Computed values

Zn₂MgSb₂ (No. 164) by r2SCAN => elastic stiffness C11 92.8 GPa, elastic stiffness C12 45.7 GPa, elastic stiffness C13 25.7 GPa, elastic stiffness C33 98.3 GPa, elastic stiffness C44 9.5 GPa, elastic stiffness C14 -3.5 GPa